Within GGA-PBEsol, As2Cu2Ga4S3Se [#5] is found to have a polycrystalline shear modulus in the Voigt-Reuss-Hill approximation of 36.90 GPa, a VRH-averaged elastic modulus E of 95.39 GPa, a highest Γ-point phonon frequency of the simulation cell of 335.9 cm⁻¹, an enthalpy of mixing ΔH_mix from the I-4m2 end members CuGa2AsSe2 and CuGa2AsS2 of 0.583 meV/atom, a ν_VRH of 0.293 and a polycrystalline longitudinal sound velocity of 5.019 km s⁻¹.
Within MACE-MPA-0 (machine-learned potential), Mo2AuC [R-3m] is found to have a formation energy of 0.0 eV atom⁻¹.
RbAgNa2SeS [Imm2] (on the lattice of RbKNa2SeS) was studied in GGA-PBEsol, where its theoretical min. direct gap equals 0.535 eV.
AlC2SbSc4 [#187] was studied in HSE06, where its N(E) within ~0.2 eV of E_F equals 0.214 states/eV per atom.
Ga3InP3Sb [#6] (+2.25% shear strain between [010] and [100]) was studied in HSE06 (remark: without LO-TO splitting), where its highest Γ-point phonon frequency equals 350 cm⁻¹.
Within PET-OMAD-S (machine-learned potential), LaPt3Al2 [P6/mmm] (+2.25% shear strain between [0001] and [11-20]) is found to have a ΔE vs. the undeformed cell of 1.753 meV/atom and a σ_shear of 1.372 GPa.
ZnTlAlSe3Te [P1] (-0.5% biaxial strain in the (001) plane) was studied in B3LYP, where its theoretical band gap E_g equals 1.6 eV.
Within r²SCAN, AuRbSeTe2 [#15] is found to have a lowest zone-center optical phonon frequency (negative if imaginary) of 12.09 cm⁻¹.
Within GGA-PBEsol, AuK4P2Rb [#166] is found to have a theoretical min. direct gap of 1.346 eV.
As measured, MnAlGe (Cu2Sb type, P4/nmm) at ambient pressure has a saturation moment per atom of 0.567 μB. Cu2Sb-type manganese aluminum germanide [#129] (at 5 GPa) was studied in LDA, where its net magnetic moment μ equals 0.7 Bohr magnetons per atom.
CoSc3 [#194] (on the lattice of Sc3Sn) was studied in HSE06, where its net magnetic moment μ equals 0.1 Bohr magnetons per atom.
Ba2CaO5Sr2 [#8] was studied in r²SCAN, where its average electronic part of the relative permittivity equals 3.715 and its orientationally averaged refractive index in the long-wavelength limit equals 1.927.
Cu2MgGeS2Te2 [Fmm2] was studied in evGW0@r2SCAN, where its theoretical band gap E_g equals 0.9 eV.
Zr3IrNi2Zn3 [P-62m] was studied in HSE06, where its atomic volume equals 16 A^3/atom.
Within GGA-PBEsol, Hf2SSe5Zr [#8] is found to have a formation energy of -1.3 eV atom⁻¹.
AlCuHfRh [#216] was studied in HSE06, where its N(E) within ~0.2 eV of E_F equals 0.499 states/eV per atom, its average Fermi velocity equals 5.013 10⁵ m/s, its polycrystalline shear modulus in the Voigt-Reuss-Hill approximation equals 40.69 GPa, its VRH-averaged elastic modulus E equals 112.9 GPa, its C11 equals 208.2 GPa and its C12 equals 147.1 GPa.